Simulation summary

compound  case  theory  remark  0/-1 CTL referenced to the 4H-SiC VBM [eV]
Si vacancy with 2 N in place of 2 C beside it near the interface of nitrided SiO2 on the polar faces of 4H-SiC  3.2 Å into the 4H-SiC from interface 1, the Si face, (0001), of 4H-SiC against nitrided SiO2  r2SCAN  one site in one model; a broken-symmetry spin state; the same calculation in HSE06 missed its lab check  1.14